DFT results

r²SCAN+rVV10 predicts that Pd2SnSe3 (P-3m1) has a ratio of the second-greatest to the greatest of the three principal plasma energies of 1, a share of sunlight that a flat surface absorbs of 40 %, a transmittance of daylight through a film 10 nm thick of 20 %, a plasmonic quality −ε1/ε2 at 633 nm of 0.00, a reflectance at 633 nm of 58 % and a contrast of the reflectance between polarisations at 633 nm of 1 points.

r²SCAN+rVV10 gives BaSn2Bi (P4/mmm) a ratio of the second-greatest to the greatest of the three principal plasma energies of 0.82, a share of sunlight that a flat surface absorbs of 23 %, a transmittance of daylight through a film 10 nm thick of 24 %, a plasmonic quality −ε1/ε2 at 633 nm of 1.22, a reflectance at 633 nm of 78 % and a contrast of the reflectance between polarisations at 633 nm of 1 points.

r²SCAN+rVV10 predicts that tetragonal Hg<sub>8</sub>Bi (No. 139) has a ratio of the second-greatest to the greatest of the three principal plasma energies of 0.86, a share of sunlight that a flat surface absorbs of 29 %, a transmittance of daylight through a film 10 nm thick of 17 %, a plasmonic quality −ε1/ε2 at 532 nm of 0.51, a reflectance at 532 nm of 66 % and a contrast of the reflectance between polarisations at 532 nm of 7 points.

r²SCAN+rVV10 gives tetragonal CaLa<sub>2</sub>Sb<sub>2</sub> (No. 127) a ratio of the second-greatest to the greatest of the three principal plasma energies of 1, a share of sunlight that a flat surface absorbs of 60 %, a transmittance of daylight through a film 200 nm thick of 0.00 %, a plasmonic quality −ε1/ε2 at 555 nm of 0.00, a reflectance at 555 nm of 36 % and a contrast of the reflectance between polarisations at 555 nm of 3 points.

r2SCAN meta-GGA gives HfTa3Si2 (Fmm2) a ratio of the second-greatest to the greatest of the three principal plasma energies of 0.66, a share of sunlight that a flat surface absorbs of 45 %, a transmittance of daylight through a film 10 nm thick of 21 %, a plasmonic quality −ε1/ε2 at 633 nm of 0.00, a reflectance at 633 nm of 52 % and a contrast of the reflectance between polarisations at 633 nm of 8 points.

r2SCAN meta-GGA gives tetragonal Hf<sub>5</sub>CrSb<sub>2</sub> (No. 140) a ratio of the second-greatest to the greatest of the three principal plasma energies of 0.49, a share of sunlight that a flat surface absorbs of 46 %, a transmittance of daylight through a film 10 nm thick of 27 %, a plasmonic quality −ε1/ε2 at 633 nm of 0.00, a reflectance at 633 nm of 50 % and a contrast of the reflectance between polarisations at 633 nm of 8 points.

r2SCAN meta-GGA gives Zr5Bi (Cmmm) a ratio of the second-greatest to the greatest of the three principal plasma energies of 0.84, a share of sunlight that a flat surface absorbs of 41 %, a transmittance of daylight through a film 10 nm thick of 21 %, a plasmonic quality −ε1/ε2 at 633 nm of 0.00, a reflectance at 633 nm of 51 % and a contrast of the reflectance between polarisations at 633 nm of 2 points.

r2SCAN meta-GGA predicts that rhombohedral TmLu<sub>2</sub>Fe<sub>9</sub> (No. 166) has a ratio of the second-greatest to the greatest of the three principal plasma energies of 1, a share of sunlight that a flat surface absorbs of 41 %, a transmittance of daylight through a film 10 nm thick of 22 %, a plasmonic quality −ε1/ε2 at 633 nm of 0.08, a reflectance at 633 nm of 57 % and a contrast of the reflectance between polarisations at 633 nm of 0 points.

r2SCAN meta-GGA gives Heusler Co<sub>2</sub>VAl a ratio of the second-greatest to the greatest of the three principal plasma energies of 1, a share of sunlight that a flat surface absorbs of 45 %, a transmittance of daylight through a film 10 nm thick of 6 %, a plasmonic quality −ε1/ε2 at 532 nm of 0.00, a reflectance at 532 nm of 68 % and a contrast of the reflectance between polarisations at 532 nm of 0 points.

r²SCAN+rVV10 predicts that orthorhombic Sc<sub>4</sub>GeS<sub>2</sub> (No. 63) has a ratio of the second-greatest to the greatest of the three principal plasma energies of 0.91, a share of sunlight that a flat surface absorbs of 52 %, a transmittance of daylight through a film 10 nm thick of 37 %, a plasmonic quality −ε1/ε2 at 633 nm of 0.00, a reflectance at 633 nm of 39 % and a contrast of the reflectance between polarisations at 633 nm of 7 points.

r2SCAN meta-GGA gives orthorhombic HfCrSi (No. 62) a ratio of the second-greatest to the greatest of the three principal plasma energies of 0.35, a share of sunlight that a flat surface absorbs of 46 %, a transmittance of daylight through a film 200 nm thick of 0.00 %, a plasmonic quality −ε1/ε2 at 555 nm of 0.00, a reflectance at 555 nm of 49 % and a contrast of the reflectance between polarisations at 555 nm of 9 points.

r2SCAN meta-GGA gives monoclinic Y<sub>2</sub>Zr<sub>3</sub>Si<sub>4</sub> (No. 14) a ratio of the second-greatest to the greatest of the three principal plasma energies of 0.95, a share of sunlight that a flat surface absorbs of 51 %, a transmittance of daylight through a film 10 nm thick of 30 %, a plasmonic quality −ε1/ε2 at 633 nm of 0.00, a reflectance at 633 nm of 46 % and a contrast of the reflectance between polarisations at 633 nm of 2 points.